First-principles data

hexagonal Ir2Ca [No. 194]
functional: r2SCAN
atomic volume: 18 Å^3/atom

cubic Cu7SrO12 [No. 204], (100) face
functional: r2SCAN
vacuum work function: 6.0 eV

K3GaWN4 [Pnna]
functional: PBEsol
shear modulus μ: 20 GPa
modulus of elasticity: 51 GPa

tetragonal Au6Cu5Pd [No. 123]
functional: r2SCAN
shear modulus μ: 28 GPa
modulus of elasticity: 79 GPa

triclinic Ga2Zn3IrNi6 [No. 1], (001) face
functional: r2SCAN
remark: on the NiIrZnGa side of (001), C next to Ir, H to Ir and Ni
DFT-r2SCAN energy of side-by-side CH4 dissociation products: -0.05 eV

CrB-type CaSi [Cmcm], (010) surface
functional: r2SCAN
remark: on (010), next to Ca and Si, at a higher saddle than the lowest, with the bond at 1.30 Å
TS energy for N2 bond scission calculated with the r2SCAN meta-GGA: 1.020 eV

tetragonal Ru4LaCaSi4 [No. 123]
functional: r2SCAN
atomic volume: 17 Å^3/atom

trigonal Be7H12F2 [No. 145], H vacancy defect (Vac(H))
functional: the study of a defect in DD-RSH-CAM (with r²SCAN's lattice and size correction)
E_C − E_D of the anion vacancy (DD-RSH-CAM): 3.58 eV
defect acceptor level above the VBM (DD-RSH-CAM): 6.42 eV
depth of the deepest CTL from the closest band edge (DD-RSH-CAM functional): 3.58 eV

trigonal AgBa6S5 [No. 164]
functional: r²SCAN+rVV10
atomic volume: 34 Å^3/atom

tetragonal WRaS4 [No. 142]
functional: r2SCAN
ρ: 4.42 g/cm³
formation energy ΔE_cp relative to the most competing phases: -19 meV/atom
cohesive energy of the solid: 4.81 eV atom⁻¹

Ti2MnFe [Fm-3m], no spin
functional: r2SCAN
atomic volume: 13 Å^3/atom

trigonal Ta4Zn2LaBa5O18 [No. 143]
functional: r2SCAN
ρ: 8.01 g/cm³
formation energy ΔE_cp relative to the most competing phases: 62 meV/atom
cohesive energy of the solid: 6.42 eV atom⁻¹
density of states at the Fermi level: 0.23 per eV per atom

orthorhombic Zn2SiS4 [No. 62]
functional: HSE06+D3
theoretical electronic band gap: 3.8 eV

rhombohedral Ta2HfB2C2 [No. 166]
functional: r2SCAN
surface energy of the easiest face's energetically favored termination at the upper limit of the C chemical potential: 1.91 J/m²
Φ (lowest-energy face, lowest-energy termination, C-rich limit): 3.77 eV

Ga2S3 [Cmc21]
functional: r2SCAN
electronic dielectric permittivity ε_el (r2SCAN meta-GGA): 5.48
experiment: Ga2S3 (γ, F-43m): electronic permittivity = 5.8 (298 K, infrared reflectivity)

Fe15O16 [P-1]
functional: r²SCAN+U+rVV10
bulk modulus B_0: 147 GPa

monoclinic Ta2CoTe6 [No. 12]
functional: r²SCAN+rVV10
remark: the magnetic order is undecided
net magnetic moment μ: 0.0 μB per atom

trigonal boron nitride (BN) [No. 156]
functional: r²SCAN+rVV10
formation energy from the elements: -1.4 eV atom⁻¹
experiment: BN (hexagonal, P63/mmc): formation enthalpy = -254.4 kJ/mol (298 K)

cubic BiPdZr [No. 216]
functional: r2SCAN
ρ: 9.80 g/cm³
formation energy ΔE_cp relative to the most competing phases: 123 meV/atom
cohesive energy of the solid: 4.50 eV atom⁻¹
density of states at the Fermi level: 0.71 per eV per atom

rhombohedral MgLaSrAsO6 [No. 146], neutral O vacancy defect (Vac(O))
functional: r2SCAN
vacancy-induced change in total magnetic moment: 0.00 Bohr magnetons

RaSe3S4 [P3]
functional: HSE06
theoretical min. direct gap: 2.22 eV

tetragonal InCu2BSe4 [No. 82], compare: mixture
functional: BEEF-vdW
energy of formation ΔE_f at the BEEF-vdW level: -0.238 eV atom⁻¹
formation energy uncertainty from the BEEF-vdW ensemble: 0.059 eV atom⁻¹
ensemble spread of the energy of decomposition into competing phases: 11 meV/atom
ensemble fraction with E < E(competing-phase mixture): 0.00 %

cubic Pt3Zr3Sb4 [No. 220]
functional: r2SCAN
bulk modulus B_0: 136 GPa

Zn2Sc3In5Sn2O18 [P3]
functional: r2SCAN
formation energy from the elements: -2.3 eV atom⁻¹